Computed values

compound, space group, case, functional, remark, CBM depth below vacuum [eV]
AgInP2Se6, P-31c, "sheet, 1-layer", HSE06+D3, -, 4.09
ordered Si0.5Sn0.5, P4_322, "(001)-oriented surface, hydrogen-terminated film, 8.9 Å thick", WC, -, 3.69
β-silyl rubidium, -, "(110)-oriented surface, 14.0 Å thin film", HISS+SOC, -, 1.44
Bi5SbSe3Te6, -, "neutral Te vacancy defect (site 5 of 6) in a sheet, 30 atoms/cell", r2SCAN, doubtful, 4.47
aluminum hafnium niobium oxide AlHfNbO6, P4_2nm, "(100)-oriented surface, 7.0 Å thin film", HISS+SOC, -, 4.38
ordered Cd0.2Hg0.8S0.4Se0.6, Imm2, "(100)-oriented surface, 8.5 Å thin film", HISS, -, 4.54
PdPbF6, R-3m, "(11-20) surface, 11.0 Å film", r2SCAN, -, 7.21
ordered AlP0.75As0.25, P3m1, "(11-20)-oriented surface, 7.8 Å thin film", MS-PBEl, -, 3.73
copper chromium sulfide Cu2CrS4, I-42m, "sheet, 2 ML", r2SCAN-L, -, 5.13
iridium diphosphide, P2_1/c, "(010)-oriented surface, 14.5 Å thin film", HSE06, -, 4.95
CsKNa2Te2, P-3m1, "(10-10) surface, 4.6 Å film", r2SCAN, -, 1.90
WV2O6, P42/mnm, "(100) surface, 4.6 Å film", HSE12s, -, 4.61
lead telluride PbTe2, I4/mcm, "(100)-oriented surface, 13.8 Å thin film", PBEsol, -, 4.48
silver mercury aluminum selenide AgHg2AlSe4, I-42m, "(100)-oriented surface, 12.0 Å thin film", HSE06, -, 4.76
magnesium cadmium zinc oxide MgCdZn4O6, -, "(100) film, film thickness ca. 13 Å, Miller indices {001} in the underlying tetragonal lattice, Sn substitution at the outermost Zn positions", PBEsol, -, 3.98
CsInBr2, C2/c, "(001) surface, 16.7 Å film", PBEsol, -, 2.24
magnesium copper phosphide MgCuP, P6_3mc, "(11-20)-oriented surface, 5.9 Å thin film", PBEsol, "doubtful: the cells may differ in a second way, such as a distortion that only some of them made, so their differences needn't come from the stated change", 3.59
RbGaSbH, P3m1, "(11-20)-oriented surface, 6.5 Å thin film", LDA, -, 2.68
GaGeSe, R-3m, "sheet, 1-layer", HISS, -, 3.91
tin zirconium bromide SnZrBr6, C2/m, "sheet, 2 ML", rVV10, -, 4.56
cesium mercury gallium selenide CsHg2GaSe4, I222, "(001)-oriented surface, 9.1 Å thin film", r2SCAN, -, 3.69
Cd2OSe, Cmc2_1, "(100)-oriented surface, 5.6 Å thin film", LDA, -, 4.65
Ca2LaSbO6, P21/c, "(001) surface, 4.1 Å film", PBEsol, -, 2.01
GST-124, R3m, "sheet, 2 ML", HSE06, doubtful, 5.31
Sb2SeTe2, C2/m, "sheet, 1-layer", HSE06, -, 4.50
MgSeO3, Pnma, "(100) surface, 5.9 Å film", PBEsol, -, 3.32
calcium hafnium oxide, R-3, "(10-11)-oriented surface, 9.1 Å thin film", LDA, -, 1.93
CsMgBi intermetallic, P4/nmm, "(100)-oriented surface, 12.5 Å thin film", HSE06, -, 2.49
CsAuS, Cmcm, "(100) surface, 10.4 Å film", HSE06, -, 1.76
In3PAs2, Imm2, "(100)-oriented surface, 6.4 Å thin film", r2SCAN, -, 4.43
barium rhodium bismuth oxide BaRhBiO6, P312, "(11-20)-oriented surface, 5.4 Å thin film", LDA, -, 5.71
KAsF6, C2/m, "(001) surface, 12.6 Å film", LDA, -, 4.33